Calculated properties

Calculations on Ba2Zn3Al (Fmmm) with r2SCAN meta-GGA yield a permittivity at 633 nm (ε1) of -8.8 and a permittivity at 633 nm (ε2) of 7.7.
Calculations on LaZn2As2 (P-3m1) with r2SCAN meta-GGA yield a permittivity at 633 nm (ε1) of 13 and a permittivity at 633 nm (ε2) of 9.7.
With r2SCAN meta-GGA, we obtain for Zr5CuGe3 (P63/mcm) a permittivity at 633 nm (ε1) of 4.5 and a permittivity at 633 nm (ε2) of 17.
Calculations on La2RuGa (P21/m) with r2SCAN meta-GGA yield a permittivity at 633 nm (ε1) of -2.5 and a permittivity at 633 nm (ε2) of 21.
With r2SCAN meta-GGA, we obtain for Sc3Ni4Sn2 (P-3m1) a permittivity at 633 nm (ε1) of 3.1 and a permittivity at 633 nm (ε2) of 16.
Calculations on Y2Ni3AgSn4 (P-4m2) with r2SCAN meta-GGA yield a permittivity at 633 nm (ε1) of 0.89 and a permittivity at 633 nm (ε2) of 13.
Calculations on Ho2Fe2O7 (Fd-3m) with r2SCAN+U yield a permittivity at 633 nm (ε1) of 2.9 and a permittivity at 633 nm (ε2) of 2.5.
With r2SCAN meta-GGA, we obtain for Au8In2Ge (Immm) a permittivity at 633 nm (ε1) of -16 and a permittivity at 633 nm (ε2) of 18.
With r2SCAN meta-GGA, we obtain for SrYAg2 (P4/mmm) a permittivity at 633 nm (ε1) of -1.4 and a permittivity at 633 nm (ε2) of 5.1.
Calculations on Sc3Ir2Si4 (C2/m) with r2SCAN meta-GGA yield a permittivity at 633 nm (ε1) of 4.8 and a permittivity at 633 nm (ε2) of 18.
Calculations on Sc4Rh2Ag (R-3m) with r2SCAN meta-GGA yield a permittivity at 633 nm (ε1) of -3.6 and a permittivity at 633 nm (ε2) of 13.
With r2SCAN meta-GGA, we obtain for BaRh (Cmcm) a permittivity at 633 nm (ε1) of 6.7 and a permittivity at 633 nm (ε2) of 18.
Calculations on Zr5In (P-62m) with r2SCAN meta-GGA yield a permittivity at 633 nm (ε1) of -5.3 and a permittivity at 633 nm (ε2) of 27.
With r2SCAN meta-GGA, we obtain for MoPd2Ge3 (Pmc21) a permittivity at 633 nm (ε1) of 8.4 and a permittivity at 633 nm (ε2) of 22.
Calculations on Zr3NiPd2Zn3 (P-62m) with r2SCAN meta-GGA yield a permittivity at 633 nm (ε1) of -2.2 and a permittivity at 633 nm (ε2) of 26.
With r2SCAN meta-GGA, we obtain for Ba3Ag4Sn2 (C2/m) a permittivity at 633 nm (ε1) of -7.6 and a permittivity at 633 nm (ε2) of 12.